First-principles data

| Formula | Space group | Case | Method | Remark | Result |
|---|---|---|---|---|---|
| zinc blende gallium(III) arsenide | F-43m, No. 216 | Sn-vacancy pair (SnGa–VGa), charge 0, spin 1, about Cs symmetry, nucleus: Sn with 4 As at 2.58 to 2.61 Å, part of the defect, 5.93 Å from the atom with the most spin | hybrid DFT (HSE06) | probably depends on the cell's size | Voronoi spin population of the atom 0.008 electrons; integrated s spin density inside the atomic PAW sphere 0.001 electrons; p-orbital spin population in the atom's PAW sphere 0.006 electrons |
| Si–C bond cleavage by aqueous OH⁻ in the low-k organosilicate cluster model Si(OH)3-CH3 | - | 6 additional explicit water molecules, 1 M etchant, associative mechanism | ωB97M-V/SMD//B3LYP-D4 | this method missed its lab check | reactant-complex free energy at 25 °C, referenced to the free reactants -12.5 kJ/mol; G(TS1) − G(separated reactants) for Si–O bond formation with H transfer at 25 °C 53.3 kJ/mol; G_rel of the intermediate (adduct, 25 °C, separated reactants as reference) 32.6 kJ/mol; G_rel(TS2) at 25 °C (Si–C bond rupture and H transfer, separated reactants = 0) 125.1 kJ/mol; Gibbs free energy of the product complex relative to the separated reactants at 25 °C -103.2 kJ/mol |
| C (carbon) | Fd-3m, No. 227 | interstitial B at the 30° Shockley partial, Burgers vector 1/6⟨112⟩, line along ⟨110⟩, glide plane (111), core structure: glide set, with its core atoms paired along the line, one defect per 10.1 Å of line | HSE06 on r2SCAN geometries | not checked against measurements | Fermi level above the bulk VBM at which the defect in the bulk changes between charge states 0 and -1 2.49 eV; Fermi level above the bulk VBM at which the defect in the bulk changes between charge states -1 and -2 5.09 eV |
| 4H-SiC | P63mc | F on C's site next to P on C's site, 4H polytype, charge +1, spin 1/2, on the quasi-cubic site of C and the quasi-cubic site of C, about C1 symmetry, nucleus: Si with 4 C at 1.87 to 1.90 Å, 2.98 Å from the atom with the most spin | hybrid DFT (HSE06) | - | Voronoi spin population of the atom 0.017 electrons; integrated s spin density inside the atomic PAW sphere 0.002 electrons; p-orbital spin population in the atom's PAW sphere 0.002 electrons; d-orbital spin population in the atom's PAW sphere 0.004 electrons |
| Ta (tantalum metal) | P42/mnm, No. 136 | S trapped at a vacancy, lowest-energy Ta site, S coordinated by 8 Ta | r2SCAN+rVV10 on rescaled r2SCAN geometries | not checked against measurements; includes the vacancy's move to another kind of site | interstitial S–vacancy binding energy without zero-point correction (positive = attractive) 3.28 eV; trapping energy of interstitial sulfur at the vacancy (positive if trapping is favourable, including r2SCAN zero-point energy) 3.31 eV |
| hexagonal boron nitride | - | interstitial H (H_i), N↑ − N↓ equivalent to 0 μB at q = +1 and 1 μB at q = 0 | DFT (r2SCAN) | one charge is never the lowest (negative U); the carrier changes its orbital on the way; such barriers missed their lab check, and real ones can be far lower | height of the crossing point above the initial-state minimum in the configuration coordinate diagram, hole capture at q = 0 0.01 eV |
| ZrC (zirconium monocarbide) | Fm-3m, No. 225 | diffusion of interstitial O, stable configuration: substitutional O on the C sublattice plus the ejected C atom | PBEsol on rescaled r2SCAN geometries | not checked against measurements; reaching this path from the most stable site may cost more | migration energy for three-dimensional diffusion excluding zero-point energy 2.18 eV; migration energy E_m for three-dimensional diffusion including r2SCAN ZPE 2.21 eV |
| hydroxylated m-HfO2(-111) (2.3 terminal OH nm⁻², 2.3 bridging OH nm⁻²) | - | reaction O-H* + ZrCl4 → O-ZrCl3* + HCl (first ligand exchange), lateral cell area of 1.31 nm² | transition-state theory on RPBE//r2SCAN+rVV10 | r2SCAN+rVV10 missed its lab check on barriers; a lower path may exist; other bonds change too | common logarithm of the rate constant in s⁻¹ for the adsorbed reactant to cross the barrier at 100 °C 3.5; common logarithm of the rate constant in s⁻¹ for the adsorbed reactant to cross the barrier at 200 °C 5.5; common logarithm of the rate constant in s⁻¹ for the adsorbed reactant to cross the barrier at 300 °C 6.8; common logarithm of the rate constant in s⁻¹ for the adsorbed reactant to cross the barrier at 400 °C 7.7 |
| SiO2 on Si0.5Ge0.5(001) strained to the silicon lattice | - | Si dangling bond (backed by two Si and one Ge, a model of the Pb1 centre) near the interface, 1.0 Å into the Si0.5Ge0.5 from interface 1, total charge 0, reaction: Si• + HCl → Si-Cl + H | RPBE | one path at one site in one model; not checked against measurements | E_IS relative to neutral DB + HCl(g) 0.65 eV; energy of the reaction-path end point relative to the neutral dangling bond and HCl at infinite separation 2.12 eV; ΔE(∞), reactants and products each at infinite separation 2.02 eV |
| adsorbate-free Rh(111) | - | gain peak (mostly the rock of CH3 bonded to C) in the infrared difference spectrum (after less before, reacting groups only, field normal to the surface, 20 cm-1 line width) of the step ZnEt2 → ZnEt* + Et*, A_cell = 1.0 nm² | r2SCAN+rVV10 | such values missed their lab check in r2SCAN+rVV10; the product may have lower forms | harmonic frequency 1134 cm⁻¹ |
| Al(C2H5)3* + ZrF4* → Al(C2H5)3F* + ZrF3* over Al-terminated ZrAl3(110) in the D0_23 structure | - | - | harmonic transition-state theory on rev-vdW-DF2 | this method missed its lab check on barriers; the barrier may be too low, as DFT didn't follow the whole path | log10 of the forward rate constant in site⁻¹ s⁻¹ at 200 °C and unit coverages -2.0; log10 of the forward rate constant in site⁻¹ s⁻¹ at 300 °C and unit coverages 0.9; log10 of the forward rate constant in site⁻¹ s⁻¹ at 400 °C and unit coverages 3.0; 300 °C reverse rate constant per site at unit coverages, log10(k/s⁻¹) 5.8 |
| Sc-N bond breaking by HF(aq) plus H3O⁺(aq) in ScN modeled as a ScF2(H2O)-NHSc(OH)2(H2O) cluster | - | with 3 extra waters treated explicitly, 1 mol L⁻¹ preassembled etchant, metal first coordinates the incoming group | r2SCAN-D4/SMD//B3LYP-D4 | this method missed its lab check; includes the metal's uptake of water; the metal may hold too few waters; forms with a further bridge, which can be much lower, were left out | reactant-complex free energy at 25 °C, referenced to the free reactants -153.4 kJ/mol; ΔG‡(TS1) vs. separated reactants (Sc–F formation, 25 °C) -126.7 kJ/mol; intermediate free energy referenced to the free reactants (bond not yet broken, entering group other than water bonded to the metal, 25 °C) -176.5 kJ/mol; ΔG‡ of the second TS (Sc–N scission with H transfer, 25 °C) measured from the separated reactants -125.9 kJ/mol; Gibbs free energy of the product complex relative to the separated reactants at 25 °C -251.8 kJ/mol |
| diffusion of N toward the bulk at the Al/Ir-terminated IrAl(110) surface | - | adsorbed nitrogen at 5.9 atoms per nm² (3 per cell), only the most loosely bound atom leaving the adlayer, from its most favorable surface site to its most favorable site at most 2.15 Å below the surface | r2SCAN+rVV10 + harmonic transition-state theory on rescaled rev-vdW-DF2 geometries and vibrations | not checked against measurements; the layer reconstructs the surface, and other reconstructions may be lower; metastable, as a structure with two adatoms bonded lies lower; a lower route may have been missed; the saddle leads to a state with another adatom moved | log₁₀ rate constant (s⁻¹) at 200 °C -10.7; log₁₀ rate constant (s⁻¹) at 300 °C -6.6; log₁₀ rate constant (s⁻¹) at 400 °C -3.7 |
| SrTiO3 | Pm-3m | (110) surface, cubic perovskite structure, 16.6 Å slab, with a stepped cut in a cell of 5.52 × 7.81 Å | DFT (r2SCAN) | in r2SCAN the structure is unstable, or nearly so, even before it's strained; may depend on the slab's thickness; may be a surface state | binding energy of the highest occupied state relative to the vacuum level 6.45 eV |
| alpha-gallia | R-3c, No. 167 | interstitial F (F_i), defects of charge -1 at 1×10²⁰ cm⁻³, no scattering by free electrons or holes, mean over crystal directions | HSE06 (partly with r2SCAN force constants) + T-matrix and Boltzmann transport | the same calculation in r2SCAN missed its lab check on dopants that give free carriers; the defect's scattering is probably a little low | k_L (T = 200 K) 22.2 W/m-K; k_L (T = 400 K) 10.0 W/m-K; k_L (T = 600 K) 6.69 W/m-K |
| monoclinic ZrO2 | P21/c | Mg on Zr's site next to a vacancy of O, charge +1, spin 1/2, on the O site with 3 Zr at a mean 2.09 Å, about C1 symmetry, nucleus: O with 2 Zr at 2.01 to 2.12 Å and 1 Mg at 2.12 Å, 2.57 Å from the atom with the most spin | r2SCAN on HSE06 geometries | this charge is never the stable one | electric quadrupole interaction constant eQV_zz/h of O-17 1.86 MHz; Voronoi spin population of the atom 0.100 electrons |
| MoCp(CO)2(NO) adsorbed on Mo(110) precovered with 4.6 NH per nm² | - | 1.75 nm² cell | rev-vdW-DF2 | this method missed its lab check on clean surfaces; an adsorbed state may be short-lived | adsorbate binding energy (negative = attractive) -5.38 eV |
| S diffusion within the Σ5 symmetric tilt grain boundary with (310) boundary plane and [001] tilt axis in fcc Ir | - | - | DFT (r2SCAN) | this method missed its lab check | E_m(S_i) along [001], interstitial or interstitialcy 1.33 eV; E_m(S_i) along [1-30], interstitial or interstitialcy 1.30 eV |
| reaction RhF6* → RhF5* + F* on Si-terminated MnP-type RhSi(011) (axes b < a < c) precovered with 10.1 F per nm² | - | lateral cell area: 1.58 nm² | rev-vdW-DF2 | this method missed its lab check on clean surfaces' barriers; the surface itself rearranges; it may split as it lands; the layer has a lower arrangement that the search missed; the saddle has no imaginary mode on a rigid slab; a structure isn't fully relaxed; the layer rearranges into a higher form than its reference, and a lower one may exist; may include a further rebuilding of the surface | activation barrier relative to the adsorbed reactant 0.35 eV |
| hydroxylated α-Al2O3(0001) surface with 15.3 nm⁻² of bridging OH | - | reaction O-H* + Ti(OEt)4 → O-Ti(OEt)3* + EtOH (first ligand exchange), lateral cell size 1.37 nm² | rev-vdW-DF2//r2SCAN+rVV10 | not checked against measurements | adsorption energy prior to reaction (negative values indicate binding) -1.45 eV; reaction energy from separated reactants to separated products -0.80 eV; reaction energy from separated reactants to separated products at the most favorable site found -1.06 eV; reaction energy ΔE_r before product desorption, referenced to the separated reactants -1.63 eV; gaseous product desorption energy 0.83 eV |
| cubic yttrium(III) oxide | - | N-N pair (NO–NO), q = +3, point group C1 | HSE06 at r2SCAN's lattice | - | N–N bond length at the defect 1.170 Å |
| amorphous mixed oxide of indium, gallium and zinc in the atomic proportions 4:1:1 | - | Ga atom (bonded to 4 O at 1.80 to 1.96 Å), pristine structure from quench run 6 | LAK on r2SCAN geometries | such values missed their lab check; a learned potential made the glass | ⁷¹Ga C_Q 27.9 MHz |
| α-cristobalite SiO2(101) with 4.9 Q³ silanols/nm² | - | surface O atom (bonded to H and Si, and to Al of the adsorbate; 0.1 Å below the adsorbate-free surface's top heavy atom) beside the adsorbed product of the step O-AlEt2* → O-AlHEt* + CH2=CH2 (earlier: AlEt3 monomer binds at O-H and loses Et as C2H6), areal coverage of 0.61 per square nanometer | HSE06 ΔSCF on r2SCAN+rVV10 geometries | its lab check passed, but had no case like this; the product may have lower forms | O 1s binding energy (referenced to the vacuum level of the adsorbate-free surface, calibrated to one measured line) 539.96 eV; O 1s chemical shift referenced to the substrate's own O 1s line 2.01 eV |
| bare GaN(10-10) | - | reaction ZnEt2 → ZnEt* + Et* (dissociative adsorption), 0.99 nm² cell | HSE06-D3(BJ)//r2SCAN+rVV10 | not checked against measurements | final-state energy referenced to the separated reactants -2.88 eV; reaction energy referenced to the separated reactants, for the most favorable site found -2.96 eV |